First-principles data

r2SCAN run on Ru₃Ir₇ [C2/m] finished: mean ε2 over 800–2500 nm (interband only, no Drude term) = 51